Computed values

When the IrRu3Y2 (21-31) surface (R-3m) is calculated with r²SCAN, the surface energy is 2.1 J m⁻².

When Ga4Mg5Li2Te12 (P1) is calculated with r²SCAN, the average volume per atom is 34 Å³/atom.

When Pt3Mo (C2/m) is calculated with r²SCAN, the bulk elastic modulus is 286 GPa.

When Sc6Rb2Te9 (P63/mcm) is calculated with r2SCAN+rVV10, the bulk elastic modulus is 34 GPa.

When an oxygen vacancy defect in ordered Mg0.8Zn0.2O (C2/m) is calculated with the study of a defect in DD-RSH-CAM (with r2SCAN's lattice and size correction), the DD-RSH-CAM depth of the anion-vacancy donor level below the CBM is 2.92 eV and the DD-RSH-CAM energy separation between the deepest defect level and the nearer of the VBM and CBM is 3.54 eV.

We ran r²SCAN on BeCN2 (Cmc21) and found that its magnetic moment is 0.0 Bohr magnetons per atom.

When Ti3CsO5 (Cmcm) is calculated with r²SCAN, the average volume per atom is 14 Å³/atom.

When Zr3AlSi2Te3 (Pmmn) is calculated with r2SCAN+rVV10, the magnetic moment is 0.0 Bohr magnetons per atom.

When Zn5Ta17 (P2/m) is calculated with r²SCAN, the magnetic moment is 0.0 Bohr magnetons per atom.

When MoGeSi (Cmcm) is calculated with r²SCAN, the theoretical Eg is 0.0 eV.

When Bi2Rh3Te (Cmcm) is calculated with r²SCAN, the bulk elastic modulus is 129 GPa.

When the Cr3RbO5 (001) surface (P21/m) is calculated with r²SCAN, the H2 adsorption energy ΔE_ads in the molecular state from r2SCAN is -0.10 eV.

When SbSeCl (P321) is calculated with r2SCAN+D4, the heat of formation is -0.6 eV/atom.

When the Ni4Mg6Li29 (001) surface (I4/mmm) is calculated with r²SCAN, the surface energy is 0.4 J m⁻².

We ran r²SCAN on Al3YSe6 (P-31c) and found that its bulk elastic modulus is 13 GPa.

When CaW4Ru45Os6 (P-6m2) is calculated with r²SCAN, the calculated density is 13.83 g/cc, the E_hull (compound itself excluded from the hull) is 61 meV atom⁻¹, the atomization energy per atom is 6.50 eV/atom and the total DOS at the Fermi energy is 0.86 per eV per atom.

We ran r²SCAN on Ir6Fe7Sb7 (R3) and found that its heat of formation is -0.1 eV/atom.

We ran r²SCAN on the InCu5Gd (0001) surface (R-3m) and found that its r2SCAN-calculated hydrogen adsorption energy ΔE_H is -0.61 eV, its r2SCAN Ead(CO) is -1.69 eV and its atomic hydrogen adsorption energy minus CO adsorption energy from the r²SCAN meta-GGA is 1.08 eV.

When La9BaAs8SeS (Pmmm) is calculated with r2SCAN+rVV10, the average volume per atom is 30 Å³/atom.

When Be13C5N2 (C2) is calculated with r²SCAN, the magnetic moment is 0.0 Bohr magnetons per atom.

When Ti2BN (I41/amd) is calculated with r²SCAN, the calculated density is 4.96 g/cc, the E_hull (compound itself excluded from the hull) is 30 meV atom⁻¹, the atomization energy per atom is 6.52 eV/atom and the total DOS at the Fermi energy is 0.48 per eV per atom.

We ran HSE on NiMgO2 (P4/m) and found that its theoretical smallest valence-to-conduction band separation at the same k-point is 5.11 eV, its calculated density is 5.22 g/cc and its E_hull (compound itself excluded from the hull) is 6 meV atom⁻¹.

We ran r²SCAN on Cu2Gd4O (I4/mmm) and found that its bulk elastic modulus is 73 GPa.

When Bi2Ca4O (Pnma) is calculated with r²SCAN, the magnetic moment is 0.0 Bohr magnetons per atom.

When the CaGeOSe2 (001) surface (P212121) is calculated with r2SCAN+rVV10, the surface energy is 0.5 J m⁻².

Experimentally, SnTe (Fm-3m) has a formation enthalpy of -60.7 kJ/mol (298 K). When rocksalt SnTe (Fm-3m) (non-spin-polarized) is calculated with r2SCAN+rVV10, the heat of formation is -0.3 eV/atom.

We ran r²SCAN on Pd10Ni8Ti4ScLu (P4mm) and found that its shear modulus G is 85 GPa and its Young modulus is 221 GPa.

When Pt2NiSi3 (P212121) is calculated with r²SCAN, the heat of formation is -0.6 eV/atom.

We ran r²SCAN on InNi4Nd4 (Immm) and found that its average volume per atom is 22 Å³/atom.

We ran r²SCAN on Sn2Ca2Li2Te5 (P-3m1) and found that its calculated density is 4.87 g/cc, its E_hull (compound itself excluded from the hull) is 22 meV atom⁻¹ and its atomization energy per atom is 3.39 eV/atom.

We ran r²SCAN on the Cu3Nd4Sb8 (111) surface (P-42m) and found that its surface energy is 0.8 J m⁻².

When the Tl3Pd5 (40-1) surface (C2/c) is calculated with r²SCAN, the surface energy is 1.0 J m⁻².